First-principles data

Within DFT-LDA, Ba2TeSeS2 (space group No. 6) (remark: doubtful: it includes the strain energy of another functional's geometry) is found to have an energy of mixing ΔE_mix (reference states: BaSeS and BaTeS, both in space group Cmcm) of 2.910 meV atom⁻¹.